First-principles data

Within harmonic transition-state theory on r2SCAN+rVV10//rev-vdW-DF2, CH3OH(ads) → CH2OH(ads) + H(ads) on the Ru(0001) surface (remark: the same calculation in rev-vdW-DF2 missed its lab check on barriers) is found to have a base-10 logarithm of the forward reaction rate constant in s⁻¹ at 200 °C of 6.7, a base-10 logarithm of the forward reaction rate constant in s⁻¹ at 300 °C of 7.6, a base-10 logarithm of the forward reaction rate constant in s⁻¹ at 400 °C of 8.3, a log10 of the reverse rate constant in s⁻¹ at 300 °C, per site at unit coverages of 4.5 and a log10 of the reactive sticking coefficient at 300 °C of -0.9.
CCCCC(a) → CCC(a) + C2(a) on the rhodium (111) surface was studied in harmonic transition-state theory on rev-vdW-DF2 (remark: this method missed its lab check on barriers), where its base-10 logarithm of the forward reaction rate constant in s⁻¹ at 200 °C equals -3.3, its base-10 logarithm of the forward reaction rate constant in s⁻¹ at 300 °C equals -0.5, its base-10 logarithm of the forward reaction rate constant in s⁻¹ at 400 °C equals 1.4 and its log10 of the reverse rate constant in s⁻¹ at 300 °C, per site at unit coverages equals 1.5.
Within harmonic transition-state theory on RPBE//rev-vdW-DF2, the dissociation of adsorbed HI into adsorbed H and I on Mo(110) with 10.7 preadsorbed O atoms per nm² (supercell area of 1.12 nm²) (remark: the layer has a lower arrangement that the search missed; the saddle is mainly another motion than the bond's breaking) is found to have a base-10 logarithm of the forward reaction rate constant in s⁻¹ at 200 °C of 8.7, a base-10 logarithm of the forward reaction rate constant in s⁻¹ at 300 °C of 9.4 and a base-10 logarithm of the forward reaction rate constant in s⁻¹ at 400 °C of 10.0.
Within harmonic transition-state theory on RPBE//rev-vdW-DF2, the reaction Si2H6* → SiH3SiH2* + H* on Si-terminated tetragonal MoSi2(112) precovered with 12.1 O per nm² (1.24 nm² cell) (remark: the surface itself rearranges; the layer has a lower arrangement that the search missed; may include a further rebuilding of the surface) is found to have a base-10 logarithm of the forward reaction rate constant in s⁻¹ at 200 °C of 0.5, a base-10 logarithm of the forward reaction rate constant in s⁻¹ at 300 °C of 2.6, a base-10 logarithm of the forward reaction rate constant in s⁻¹ at 400 °C of 4.1 and a log10 of the reverse rate constant in s⁻¹ at 300 °C, per site at unit coverages of 3.3.
Within harmonic transition-state theory on rev-vdW-DF2, the reaction CH3C(CH3)NCCH3* → CH3C(CH2)NCCH3* + H* on Al-terminated θ-CuAl2(001) (remark: this method missed its lab check on barriers) is found to have a base-10 logarithm of the forward reaction rate constant in s⁻¹ at 200 °C of 3.5, a base-10 logarithm of the forward reaction rate constant in s⁻¹ at 300 °C of 5.1, a base-10 logarithm of the forward reaction rate constant in s⁻¹ at 400 °C of 6.2 and a log10 of the reverse rate constant in s⁻¹ at 300 °C, per site at unit coverages of 5.6.
TiBr* + H* → Ti* + HBr* on Al3Ti (110), Al-terminated surface was studied in harmonic transition-state theory on r2SCAN+rVV10//rev-vdW-DF2 (remark: the same calculation in rev-vdW-DF2 missed its lab check on barriers; the program warned about an electronic state; a lower minimum lies just before the saddle; the saddle is mainly another motion than the bond's breaking), where its log₁₀(k1/s⁻¹), forward step, per site with θ = 1 for each adsorbed reactant, T = 200 °C equals -13.1, its log₁₀(k1/s⁻¹), forward step, per site with θ = 1 for each adsorbed reactant, T = 300 °C equals -8.3 and its log₁₀(k1/s⁻¹), forward step, per site with θ = 1 for each adsorbed reactant, T = 400 °C equals -5.0.
the reaction Ir(acac)3* → Ir(CH3C(O)CC(CH3)O)(acac)2* + H* on Ir(111) precovered with 7.4 Si per nm² (1.61 nm² cell, acac: acetylacetonate) was studied in harmonic transition-state theory on r2SCAN+rVV10//rev-vdW-DF2 (remark: the same calculation in rev-vdW-DF2 missed its lab check on clean surfaces' barriers; may be too fast, as any rise to the separated fragments isn't counted), where its base-10 logarithm of the forward reaction rate constant in s⁻¹ at 200 °C equals 5.6, its base-10 logarithm of the forward reaction rate constant in s⁻¹ at 300 °C equals 7.0, its base-10 logarithm of the forward reaction rate constant in s⁻¹ at 400 °C equals 7.9 and its log10 of the reactive sticking coefficient at 300 °C equals 0.0.
Within harmonic transition-state theory on r2SCAN+rVV10//rev-vdW-DF2, SiH2CH3(a) → CH3(a) + SiH2(a) on the nickel (111) surface (remark: the same calculation in rev-vdW-DF2 missed its lab check on barriers) is found to have a base-10 logarithm of the forward reaction rate constant in s⁻¹ at 200 °C of 1.1, a base-10 logarithm of the forward reaction rate constant in s⁻¹ at 300 °C of 3.1, a base-10 logarithm of the forward reaction rate constant in s⁻¹ at 400 °C of 4.4 and a log10 of the reverse rate constant in s⁻¹ at 300 °C, per site at unit coverages of 7.4.
the reaction TaI5* + AlCl2* → TaI4* + AlCl2I* on Al-terminated Al3Ta(110) was studied in harmonic transition-state theory on RPBE//rev-vdW-DF2 (remark: a lower minimum lies just before the saddle), where its log₁₀(k1/s⁻¹), forward step, per site with θ = 1 for each adsorbed reactant, T = 200 °C equals 11.0, its log₁₀(k1/s⁻¹), forward step, per site with θ = 1 for each adsorbed reactant, T = 300 °C equals 11.2 and its log₁₀(k1/s⁻¹), forward step, per site with θ = 1 for each adsorbed reactant, T = 400 °C equals 11.3.